Q: What does r²SCAN give for a Zn atom (bonded to 4 O; 3.28 Å from the defect) at interstitial H (charge -1; as H on metal; nearest metals In at 1.8 Å, Ga at 1.9 Å, Ga at 2.7 Å, Ga at 3.2 Å and In at 3.2 Å) in a-InGaZnO (In:Ga:Zn = 2:1:1) (remark: such values missed their lab check; a learned potential made the glass; the structure isn't a minimum in HSE06; usually not the lowest form at this charge; includes a lasting rearrangement of the glass)?
A: The quadrupole coupling C_Q of ⁶⁷Zn is 29.2 MHz and the field-gradient asymmetry η is 0.74.

Q: What does PBEsol give for the band of the Si-O stretch of OH bonded to Si (2 modes per cell) at the reacting site before the step O-H* + (O)2Hf(NEtMe)2* → (O)3Hf(NEtMe)* + HNEtMe (earlier: Hf(NEtMe)4 binds at O-H and loses NEtMe as HNEtMe, then the grafted group loses NEtMe as HNEtMe to another O-H) on a-SiO2 surface at a coverage of 4.1 OH/nm² (1.5 nm² cell) (remark: one small patch, and a learned potential made the glass)?
A: The mean length of the stretching bonds is 1.605 Å.

Task: estimate the PBEsol result for the band of the O-H stretch of weakly hydrogen-bonded OH bonded to Ga (one mode per cell) at the reacting site before the step O-H* + O-AlMe2* → (O)2AlMe* + CH4 (earlier: AlMe3 monomer binds at O-H and loses Me as CH4) on a-InGaZnO4 surface at a coverage of 6.9 OH/nm² (1.2 nm² cell) (remark: one small patch, and a learned potential made the glass).
Answer: mean length of the stretching bonds 0.978 Å

Task: estimate the DD-r2SCAN result for an Ir-on-Zr substitution (Ir_Zr) in monoclinic ZrO2 (net spin 1 μB at charge -4 and 0 μB at charge -5) (remark: it has rearranged away from the named sites; one charge is never the lowest (negative U); the host also self-traps holes; such values missed their lab check).
Answer: vertical emission energy if radiative (hole capture at charge -5) 3.76 eV and vertical photoionization energy (hole release from charge -4) 5.86 eV